First-principles data

PBEsol on HSE06 geometries run on zinc-blende GaAs (F-43m), Ta on Ga's site, charge +1, spin 1/2, about D2d symmetry, nucleus: As with 4 Ga at 2.44 to 2.46 Å, 6.2 Å from the atom with the most spin, mean of 8 alike (remark: the isotropic part lacks core polarization; in a test radical the isotropic part was over 25% off the all-electron value) finished: ⁷⁵As isotropic hfcc = 8.39 MHz, ⁷⁵As anisotropic HFCC (A∥ − A_iso)/2 = 0.96 MHz